Computed values

At the the study of adsorption in HSE06+D4 (starting from r2SCAN's structures) level, cubic LiRh2As (110) in Fm-3m shows an adsorption energy of H by HSE06+D4 of -0.91 eV, an adsorption energy of CO by HSE06+D4 of -2.21 eV and an adsorption energy of H less that of CO by HSE06+D4 of 1.29 eV.